DFT results

Nb2O5(100) deposited on Ru(0001) by r2SCAN+rVV10 (remark: carriers leaked into the film; it rests on a soft mode; an idealized interface; this method failed its lab check) → inverse interface capacitance (electronic and ionic response) 0.1 m²/F, ΔEOT (relaxed ions) 0.0 Å
VSi2/Si(110), with segregated Se by DFT-r2SCAN → interfacial energy per unit area (γ_int) 1.44 J/m2
Ti2GaC(0001) deposited on cubic ZnS(110) by r2SCAN+rVV10 (remark: this method failed a lab check: work of separation) → separation work 3.00 J/m2
Pm-3m Ca3PN(110) on P-4m2 HgCdTe2(100) [zincblende (110)] by r2SCAN+rVV10 → separation work 1.12 J/m2, shortest nearest-neighbour distance across the interface 2.23 Å, interface dipole Δ -2.23 eV
amorphous Lu0.8Si0.2O0.97N0.42 on GaN by DFT-r2SCAN (remark: a learned potential made the glass) → dielectric layer mass density 8.391 g/cm^3, ε_inf (insulator) 4.090
crystalline OsRu gate electrode on amorphous Al2O3, interfacial oxygen 4.5 nm⁻² by DFT-r2SCAN (remark: a learned potential made the glass; this method failed its lab check) → effective work function (EWF) 5.260 eV
4H-SiC covered by amorphous Sr0.7Ta0.3O1.45 by r2SCAN with hybrid band edges (remark: a learned potential made the glass) → hole injection barrier 2.631 eV
rhombohedral Al2O3(01-12) deposited on bcc W(100) by r2SCAN+rVV10 (remark: this method missed its lab check) → out-of-plane static permittivity of the film's bulk crystal 9.78, high-frequency relative permittivity ε_∞ of the film's bulk crystal along the interface normal 3.11
crystalline MoNbC2 on amorphous ZrO2 with 4.5 O/nm² between them by DFT-r2SCAN (remark: a learned potential made the glass; this method failed its lab check) → effective work function (EWF) 3.914 eV
ScAl3(100) deposited on ZrSiO4(110) by r2SCAN+rVV10 → shortest nearest-neighbour distance across the interface 1.82 Å, interface dipole Δ 0.24 eV
Ti5Te4(100) deposited on MgTe2O5(001) by r2SCAN+rVV10 → shortest nearest-neighbour distance across the interface 1.89 Å, interface dipole Δ 0.87 eV
crystalline Sc gate electrode on amorphous Al2O3, interfacial oxygen 7 nm⁻² by DFT-r2SCAN (remark: a learned potential made the glass; this method failed its lab check) → effective work function (EWF) 3.058 eV
PtSi(100) deposited on Cu2ZnSiS4(010) by r2SCAN+rVV10 → shortest nearest-neighbour distance across the interface 2.22 Å, interface dipole Δ 0.15 eV
P63/mmc Ti3Al(20-21) on I-42m Cu2ZnSiTe4(103) by r2SCAN+rVV10 with HSE06 band edges (remark: this method failed a lab check: a barrier's change between two metals on one substrate) → Φ_Bn 0.44 eV, Φ_Bp 0.43 eV
film of SrTiO3(110) on SnO2(110) by r2SCAN+rVV10 with HSE06 band edges → valence band offset of the film with respect to the substrate 0.93 eV, conduction band offset of the film with respect to the substrate 1.41 eV [measured: the interface of SnO2 with SrTiO3: valence band offset = 0.85 eV (SrTiO3's edge is the higher)]
ZrB2/Ge(001) by r2SCAN with HSE06 band edges (remark: this method failed its lab check) → Φ_Bn 0.55 eV, Φ_Bp 0.10 eV